## Cu₂SSiTe₃Zn (Cm)
HISS results
bulk modulus: 61 GPa

## Al₄As₂NP (P4̄2m), (001) biaxial strain, ε = +2%
TM results
volume per atom: 18.5 A^3/atom

## ordered In₀.₂Al₀.₈P₀.₆As₀.₄ (Imm2), (001) plane strained biaxially by -3.6%, remaining dimensions unchanged
r2SCAN results
strain energy: 35.33 meV atom⁻¹
avg. in-plane stress (+ = tension): -7.559 GPa

## MgScTa (P3m1)
PET-MAD-S 1.6 (machine-learned potential) results
remark: without LO-TO splitting
maximum zone-center phonon frequency (no LO-TO splitting): 249 cm-1

## Cu₄PdZr (F4̄3m)
PBEsol results
remark: without LO-TO splitting
maximum zone-center phonon frequency (no LO-TO splitting): 352 cm-1

## CrW₃ (Pm3̄n)
r2SCAN results
remark: without LO-TO splitting
maximum zone-center phonon frequency (no LO-TO splitting): 284 cm-1

## Hf₂N₆Ti₃Zr (C2/m)
PBEsol results
volume per atom: 10.5 A^3/atom

## SiO₂ (silica) (C2), (010) plane strained biaxially by -2.4%, remaining dimensions unchanged
r2SCAN results
lowest zone-center optical phonon frequency (negative if imaginary): 40.02 cm-1

## ScGaAl2N4 (P2/m)
r2SCAN results
bulk modulus: 247 GPa

## AlAs₂B (R3m), (0001) biaxial strain, ε = +1%
PET-MAD-S 1.6+D3(BJ) (machine-learned potential) results
volume per atom: 18.3 A^3/atom

## AgPd₇ (Fm3̄m)
r2SCAN results
formation energy: -0.02 eV per atom

## ordered Mg₀.₅Hg₀.₅SnTe₂ (P2/m)
PET-OMAD-S (machine-learned potential) results
volume per atom: 28.6 A^3/atom